First-principles data

LaPdZn3 in Cmcm was studied in r2SCAN, where its bare plasma frequency ω$_{pl}$ equals 3.56 eV, its square root of the mean-square Fermi velocity equals 6.11 ×10⁵ m/s, its ρλ equals 25.4 ×10⁻¹⁶ Ω m², its lowest plasma frequency ω$_{p}$ equals 2.77 eV, its maximum plasma frequency equals 4.27 eV and its resistivity × MFP along the best axis equals 18.6 ×10⁻¹⁶ Ω m².
Within r2SCAN, Sr11In3Al4 in Fm-3m is found to have a slope of ln(magnetic moment) vs. ln(volume) of 1.63 and a K of 26.0 GPa.
Ca$_{2}$Ir$_{4}$PtB$_{4}$ in Fmmm was studied in r2SCAN, where its unscreened free-carrier plasma energy ħω_p equals 2.17 eV, its smallest eigenvalue of the unscreened plasma frequency tensor equals 1.60 eV, its energy of the lowest-lying plasmon equals 16.37 eV, its total solar absorptance of an opaque surface equals 49 %, its T$_{lum}$ (film thickness 10 nm) equals 24 % and its width of the hyperbolic region equals 0.02 eV.
Within r²SCAN+rVV10, Ac₂LiSe₆U in R3, no. 146 is found to have a calculated energy gap of 1.40 eV.
Within r2SCAN, Cr4Mn2Zn3C3 in C2/c is found to have a number of electrons in occupied 2p states per C atom of 3.4 and an occupied C 2p band centre relative to E$_{F}$ of -4.55 eV.
Ni$_{4}$Co$_{2}$PdSe$_{12}$ in C2/m was studied in r²SCAN+rVV10, where its number of electrons in occupied 4p states per Se atom equals 4.3 and its occupied Se 4p band centre relative to E$_{F}$ equals -3.63 eV.
LiAlCr4S8 in F-43m was studied in r2SCAN, where its heat of formation equals -1.18 eV per atom.
Within r²SCAN+U, SrMo$_{2}$O$_{2}$(P$_{2}$O$_{7}$)$_{2}$ in P2$_{1}$/c is found to have a V$_{zz}$ at the Sr nucleus of -7.74 ×10²¹ V/m², an EFG asymmetry parameter η at the Sr site of 0.75, a size of the Sr NMR quadrupolar coupling C$_{Q}$ of 57.1 MHz, a Sr NQR frequency ν$_{NQR}$ (highest line) of 9.07 MHz, a V$_{zz}$ at the Mo nucleus of 2.15 ×10²¹ V/m² and an EFG asymmetry parameter η at the Mo site of 0.84.